DFT results

At the isotropic Eliashberg theory in r2SCAN level, MgBeBN in P-3m1, trigonal shows a Tc obtained from the isotropic Eliashberg equations with the r²SCAN functional of 10.5 K.
At the isotropic Eliashberg theory in r2SCAN level, hafnium tantalum carbide (Hf5TaC6) in C2/m, monoclinic shows a Tc obtained from the isotropic Eliashberg equations with the r²SCAN functional of 0.0 K.
At the isotropic Eliashberg theory in r2SCAN level, TbThSe2 in R-3m shows a Tc obtained from the isotropic Eliashberg equations with the r²SCAN functional of 3.1 K.
At the isotropic Eliashberg theory in r2SCAN level, intermetallic HfZr2Pd in Cmcm, orthorhombic shows a Tc obtained from the isotropic Eliashberg equations with the r²SCAN functional of 4.4 K.